{"compound": "LuSc3N4", "space_group": "P4/mmm", "method": "LDA", "calculated energy band gap [eV]": 0.00}
{"compound": "Hf2ZnN", "space_group": "Cmcm", "method": "PBEsol", "average volume per atom [A^3/atom]": 14.7}
{"compound": "Pb3ZnSTe3", "space_group": "R3m", "method": "HSE06", "remark": "doubtful: the cell may not be fully relaxed", "average volume per atom [A^3/atom]": 29.6}
{"compound": "La2TiTe", "space_group": "#166", "method": "v2-sregTM", "remark": "not the ground state", "net magnetization [μB per atom]": 0.53}
{"compound": "LiY2AuO2Te2", "space_group": "#115", "system": "uniaxially strained by +2.4% along [100]", "method": "LDA", "wavenumber of the lowest-lying optical phonon at the Brillouin zone centre (negative if imaginary) [cm⁻¹]": 36.53}
{"compound": "ordered K2Sr2As0.5P0.5Bi", "space_group": "#107", "method": "HSEsol", "average volume per atom [A^3/atom]": 40.2}
{"compound": "CrNi3S4", "space_group": "P-43m", "method": "r2SCAN", "remark": "without LO-TO splitting", "highest-frequency Γ mode without LO–TO splitting [cm⁻¹]": 466}
{"compound": "ordered CsLi2As0.5Sb0.5", "space_group": "#25", "method": "HSEsol+SOC", "calculated energy band gap [eV]": 1.24}
{"compound": "TaSi5Mo2Ru4", "space_group": "#139", "method": "r2SCAN+SOC", "formation energy from the elements [eV atom⁻¹]": -0.44}
{"compound": "TiTa2VC3", "space_group": "#160", "method": "r2SCAN", "formation energy from the elements [eV atom⁻¹]": -0.71}
{"compound": "ordered Al0.5Sc0.5N", "space_group": "#12", "system": "(100) plane strained biaxially by +1.5%", "method": "r2SCAN", "calculated E_g (direct) [eV]": 1.674}
{"compound": "Pd2Tl3", "space_group": "#164", "method": "HSE12s", "calculated energy band gap [eV]": 0.00}
{"compound": "K2GeSeTe", "space_group": "#11", "method": "BEEF-vdW", "formation energy from the elements [eV atom⁻¹]": -0.79}
{"compound": "PtAg3", "space_group": "Pm-3m", "system": "at 4 GPa", "method": "PBEsol", "remark": "without LO-TO splitting", "highest-frequency Γ mode without LO–TO splitting [cm⁻¹]": 201}
{"compound": "CuAu-ordered Ga0.5Al0.5N", "space_group": "#115", "system": "P = 12 GPa", "method": "LDA", "average volume per atom [A^3/atom]": 10.1}
{"compound": "ordered PbCdS1.5Se0.5", "space_group": "#166", "method": "AK13", "electron effective mass m* [m_e]": 0.25}
{"compound": "Y2Sc2GaN5", "space_group": "#71", "method": "RS-DDH", "calculated energy band gap [eV]": 1.32}
{"compound": "LuCu2In", "space_group": "#225", "system": "using the LuAu2In cell parameters", "method": "PBEsol", "intrinsic resistivity at 300 K [μΩ cm]": 27.0}
{"compound": "BiSb3S6", "space_group": "#6", "method": "SCAN+rVV10", "average volume per atom [A^3/atom]": 25.1}
{"compound": "In3GaAl2N6", "space_group": "P3m1", "system": "+2.4% biaxial strain in the (0001) plane", "method": "PBEsol", "average volume per atom [A^3/atom]": 13.5}
{"compound": "ordered Ba1.5Sr0.5SiS4", "space_group": "#5", "method": "PBEsol", "average volume per atom [A^3/atom]": 26.7}
{"compound": "cobalt distannide (CoSn2)", "space_group": "#225", "method": "r2SCAN", "lattice parameter a [Å]": 6.139, "density ρ [g/cc]": 8.509, "⟨d_NN⟩ [Å]": 2.658, "average distance from Sn to its 4 nearest neighbors [Å]": 2.658}
{"compound": "ordered AgIn0.5Ga0.5Se2", "space_group": "#121", "method": "PBEsol", "remark": "without LO-TO splitting", "highest-frequency Γ mode without LO–TO splitting [cm⁻¹]": 244}
{"compound": "ordered Si0.25Ge0.75", "space_group": "#160", "system": "(0001) plane strained biaxially by -3%", "method": "r2SCAN", "average volume per atom [A^3/atom]": 21.0}